DFT results

Task: estimate the r2SCAN+rVV10 result for amorphous Al64Y36 oxide (remark: a learned potential made the glass).
Answer: Cahill-Pohl minimum thermal conductivity at 300 K 1.2 W/(m K), Cahill-Pohl minimum thermal conductivity at high temperature 1.4 W/(m K), longitudinal speed of sound 6.49 km/s and transverse speed of sound 3.43 km/s